First-principles data

PBE run on ordered Cd₀.₇₅Zn₀.₂₅Se₀.₅Te₀.₅ in P3m1 finished: lattice constant a = 4.447 Å, c-axis length = 14.64 Å, density ρ = 5.403 g/cm^3, average nearest-neighbor distance = 2.677 Å, shortest nearest-neighbor distance = 2.481 Å